[transition-state theory on optB88-vdW//r2SCAN+rVV10 (no better than guessing on published processes)] bare Cu(111) vs. a-SiO2 (4.1 OH/nm²), initial uptake of HfCl4 after the inhibitor trimethoxy(phenyl)silane (100 Pa; a full layer wherever it stays), precursor at 10 Pa (remark: r2SCAN+rVV10 missed its lab check on sticking probabilities; first steps on ideal surfaces, not a film's selectivity; one patch of a glass that a learned potential made; the limits are for a further step that takes 1 s or no time; the slab has a lower form; this approach missed its lab check on selectivity): lower bound on log10(r_uptake on Cu(111) / r_uptake on SiO2) at 150 °C = -8.1, lower bound on log10(r_uptake on Cu(111) / r_uptake on SiO2) at 250 °C = -9.6, lower bound on log10(r_uptake on Cu(111) / r_uptake on SiO2) at 350 °C = -10.5, upper limit of the common logarithm of the uptake rate on Cu(111) divided by that on SiO2, 150 °C = 0.0, upper limit of the common logarithm of the uptake rate on Cu(111) divided by that on SiO2, 250 °C = 0.0, upper limit of the common logarithm of the uptake rate on Cu(111) divided by that on SiO2, 350 °C = 0.1